Simulation summary

| Formula | Symmetry | Method | Bulk modulus B0 [GPa] |
|---|---|---|---|
| BaNi4Se6 | C2/m | DFT-r2SCAN | 37 |